Computed values

Q: What does HSE06 hybrid DFT give for Zn on Al's site next to Zn on Al's site in wurtzite AlN (P63mc) (charge +1, spin 3/2, about Cs symmetry, nucleus: Zn with 4 N at 1.93 to 2.17 Å, part of the defect, 2.17 Å from the atom with the most spin, mean of 2 alike) (remark: the isotropic part lacks core polarization)?
A: The isotropic ⁶⁷Zn hyperfine coupling a is -36.7 MHz and the axial ⁶⁷Zn hyperfine coupling b (A∥ = a + 2b) is -1.99 MHz.

Task: estimate the DD-PBE0 on HSE06 geometries result for a substitutional K impurity at the Zn site in wurtzite ZnO (P6_3mc, No. 186) (charge 0, spin 1/2, about Cs symmetry, nucleus: Zn with 4 O at 1.93 to 2.04 Å, 2.04 Å from the atom with the most spin, mean of 2 alike) (remark: the isotropic part lacks core polarization).
Answer: isotropic ⁶⁷Zn hyperfine coupling a -16.0 MHz and axial ⁶⁷Zn hyperfine coupling b (A∥ = a + 2b) -1.12 MHz

Task: estimate the HSE06 hybrid DFT result for the N–Zn complex (N_O–Zn_Sn) in rutile SnO2 (P42/mnm) (charge +2, spin 1/2, about C1 symmetry, nucleus: Zn with 3 O at 1.86 to 1.91 Å and 1 N at 2.17 Å, part of the defect, 2.17 Å from the atom with the most spin) (remark: the isotropic part lacks core polarization).
Answer: isotropic ⁶⁷Zn hyperfine coupling a 0.88 MHz and axial ⁶⁷Zn hyperfine coupling b (A∥ = a + 2b) 4.73 MHz

Q: What does DD-PBE0 on HSE06 geometries give for the Li–Zn complex (Li_Zn–Zn_Ga) in InGaZnO4 (P2/m) (Ga and Zn ordered in rows, charge -1, spin 1/2, about C1 symmetry, nucleus: Zn with 5 O at 1.98 to 2.24 Å, part of the defect, 2.01 Å from the atom with the most spin) (remark: the isotropic part lacks core polarization)?
A: The isotropic ⁶⁷Zn hyperfine coupling a is -15.1 MHz and the axial ⁶⁷Zn hyperfine coupling b (A∥ = a + 2b) is -0.63 MHz.

Task: estimate the PBEsol on HSE06 geometries result for the N–Zn complex (N_O–Zn_In) in bixbyite In2O3 (charge +1, spin 1/2, on the In site with 6 O at a mean 2.19 Å, about C1 symmetry, nucleus: Zn with 5 O at 2.02 to 2.15 Å, part of the defect, 2.34 Å from the atom with the most spin) (remark: the isotropic part lacks core polarization).
Answer: isotropic ⁶⁷Zn hyperfine coupling a -14.1 MHz and axial ⁶⁷Zn hyperfine coupling b (A∥ = a + 2b) -2.95 MHz

Task: estimate the HSE06 hybrid DFT result for the Zn–Zn complex (Zn_Ga–Zn_Ga) in wurtzite GaN (charge -1, spin 1/2, about Cs symmetry, nucleus: Zn with 4 N at 1.99 to 2.06 Å, part of the defect, 2.06 Å from the atom with the most spin, mean of 2 alike) (remark: the isotropic part lacks core polarization).
Answer: isotropic ⁶⁷Zn hyperfine coupling a -37.4 MHz and axial ⁶⁷Zn hyperfine coupling b (A∥ = a + 2b) 6.24 MHz

Q: What does HSE06 hybrid DFT give for Zn on Al's site next to Zr on Al's site in alpha-Al2O3 (R-3c) (charge -1, spin 1/2, about C1 symmetry, nucleus: Zn with 6 O at 1.91 to 2.24 Å, part of the defect, 2.82 Å from the atom with the most spin) (remark: the isotropic part lacks core polarization)?
A: The isotropic ⁶⁷Zn hyperfine coupling a is 0.29 MHz and the axial ⁶⁷Zn hyperfine coupling b (A∥ = a + 2b) is 0.39 MHz.